| crystal | space group | system | method | remark | result |
|---|---|---|---|---|---|
| HNEt2 adsorbed on bare TiN(100) | - | coverage 0.86 per nm², intact | rev-vdW-DF2 | - | shortest N(adsorbate)-Ti(surface) bond length 2.38 angstrom |
| α-quartz SiO₂ | - | H interstitial neighboring a F interstitial, charge +1, spin 1/2, about C1 symmetry, nucleus: Si with 4 O at 1.60 to 1.81 Å and 1 F at 1.63 Å, 1.81 Å from the atom with the most spin | DFT-HSE06 | HSE06, which gave the structure, may spread the hole too far; the isotropic part lacks core polarization | isotropic HFCC of ²⁹Si 21.5 MHz; anisotropic ²⁹Si hyperfine constant b (A∥ = a + 2b) -1.00 MHz |
| Ru(tmm)(CO)3 adsorbed on Ru(10-15) | - | tmm: trimethylenemethane | optB88-vdW//rev-vdW-DF2 | the same calculation in rev-vdW-DF2 missed its lab check | adsorption energy (negative values indicate binding) -4.58 eV; E_f (vs. Ru(s), CH₄(g), H₂O(g), H₂(g)) 5.35 eV |
| wurtzite AlN | P63mc | vacancy of Al, charge -1, spin 1, about Cs symmetry, nucleus: N with 3 Al at 1.87 to 1.89 Å, with the most spin, mean of 2 alike | r2SCAN on HSE06 geometries | - | ¹⁴N nuclear quadrupole coupling constant 4.75 MHz; atomic spin population (Voronoi partitioning) 0.725 electrons |
| OH/H-terminated Si₀.₅Ge₀.₅(100) (OH on Si and H on Ge of each dimer, alternating sides along the row) | - | surface Ge atom (bonded to H and 2 Ge, and to C of the adsorbate; 1.4 Å below the adsorbate-free surface's top heavy atom) beside reacted acetic acid (inserted into a surface Ge-Si bond), coverage 0.82 per nm² | r2SCAN on r2SCAN+rVV10 geometries | one random arrangement of the alloy; other products may be lower | Bader charge on Ge in the ground state 0.63 e; net Bader charge of the core-ionized germanium atom, core-hole charge included 0.40 e |
| Al at the coincidence interface of Mo(110) with TiN(001) | - | one solute atom per 0.84 nm², matched at 12:10 surface cells, rotated by 26.2°, TiN strained by -1.9% and -4.1% | DFT-PBEsol | the same calculation in r2SCAN missed its lab check; an idealized interface, with no sites tried inside the TiN; the fracture surfaces are metastable | change in ideal work of separation per segregant atom, Rice-Wang thermodynamic model, segregant on the Mo fracture surface (negative if embrittling) -1.05 eV |
| gas-phase reaction ZnH(OiPr) → Zn + iPrOH | - | - | transition-state theory on ωB97M-V//PBE0-D3(BJ) | not checked against measurements | common logarithm of the unimolecular rate coefficient in the high-pressure limit (s⁻¹), 200 °C -16.3; common logarithm of the unimolecular rate coefficient in the high-pressure limit (s⁻¹), 300 °C -11.0; common logarithm of the unimolecular rate coefficient in the high-pressure limit (s⁻¹), 400 °C -7.2 |
| Pd₅ZnP | P4/mmm | - | DFT-PBEsol | - | cell parameter a 3.8667 angstrom; lattice parameter c 6.7508 angstrom |
| Cd + In system (two neutral atoms in free space) | - | lowest electronic state found, classical scattering by the repulsive part of the potential, In striking Cd at rest, by laboratory energy | scalar-relativistic r2SCAN | not checked against measurements | nuclear stopping cross section at 202 eV 549 eV Å²; nuclear stopping cross section at 606 eV 1070 eV Å²; nuclear stopping cross section at 2021 eV 1990 eV Å²; nuclear stopping cross section at 6064 eV 3260 eV Å² |
| gas-phase dissociative ionization e⁻ + AlMe2(GeH3) → AlMe2⁺ + GeH3 + 2 e⁻ | - | - | r2SCAN-D4//ωB97X-D3(BJ) | not checked against measurements | 0 K thermochemical limit for the reaction 9.09 eV |
| an isolated pair of neutral Ni and In atoms | - | lowest electronic state found, classical scattering by the repulsive part of the potential, by centre-of-mass energy | scalar-relativistic CCSD(T) | not checked against measurements | elastic momentum-transfer cross section Qm at 100 eV 4.34 Å²; elastic momentum-transfer cross section Qm at 300 eV 2.74 Å² |
| amorphous multicomponent oxide with In, Ga and Zn cations in a mole ratio of 1:1:4 | - | O atom (bonded to 1 Ga and 3 Zn; 3.18 Å from the defect) at an O vacancy (charge 0; the missing O was bonded to 1 In and 3 Zn; nearest metals Zn at 1.5 Å, Zn at 1.7 Å, Zn at 1.8 Å, In at 2.3 Å and Zn at 3.3 Å) | DFT-r2SCAN | not checked against measurements; a learned potential made the glass; with the core hole its sign may differ | initial-state ΔBE(O 1s) vs. the O mean in the defect-free film -0.17 eV; O 1s binding energy shift in the initial-state approximation, relative to the same atom without the defect 0.13 eV |
| gas-phase DEA channel Si₂HCl₅ + e⁻ → SiCl₃ + SiHCl₂⁻ | - | parent molecule: pentachlorodisilane | PBE0-D3(BJ)//ωB97X-D3(BJ) | not checked against measurements | 0 K thermochemical limit for the reaction 0.93 eV |
| N-substituted SiGe (F-43m, 3.7% N occupancy on the Si site, 8.7×10²⁰ cm⁻³) | - | ordered alloy, periodic array of neutral dopants, at the undoped r2SCAN lattice, no spin-orbit coupling | LAK on r2SCAN geometries | not checked against measurements; one dopant per cell can't show mixed charge states | host-band free-carrier density normalised to the dopant density 0.00 |
| pair of bare W(110) and, as its reference, amorphous SiO₂ with 4.1 OH/nm² | - | initial uptake of Hf(NO3)4 after the inhibitor (dimethylamino)trimethylsilane (100 Pa; a full layer wherever it stays), precursor at 10 Pa | transition-state theory on rev-vdW-DF2//r2SCAN+rVV10 (no better than guessing on published processes) | this method missed its lab check on sticking probabilities; first steps on ideal surfaces, not a film's selectivity; one patch of a glass that a learned potential made; the slab has a lower form; this approach missed its lab check on selectivity; uptake on SiO2 may be too high; uptake on W(110) may be too high | log10 of the uptake selectivity for W(110) over SiO₂ (ratio of rates) at 150 °C 25.8; log10 of the uptake selectivity for W(110) over SiO₂ (ratio of rates) at 250 °C 22.0 |
| amorphous HfO₂ with 6.7 OH/nm² | - | Hf(NO3)4 adsorbed, 1.19 nm² cell | r2SCAN+rVV10 | a lower, reacted state exists; one patch of a glass that a learned potential made | shortest Hf–O distance between the molecule and the surface (Hf in the molecule, O in the surface) 2.08 angstrom; shortest O–Hf distance between the molecule and the surface (O in the molecule, Hf in the surface) 2.61 angstrom; shortest O–H distance between the molecule and the surface (O in the molecule, H in the surface) 1.91 angstrom; largest Hf-O bond stretch on adsorption 6 %; sum of the Bader net atomic charges over the adsorbed molecule -0.21 e |